First-principles data

Compound  Case  Theory  Remark  Static dielectric constant perpendicular to c at fixed strain  ε_33^S (static)
wz-GaN with a cation-site In concentration of 25%  cell and ions relaxed to zero stress, single Ga₃₆In₁₂N₄₈ SQS cell  DFT (r2SCAN)  not checked against measurements  10.47  11.64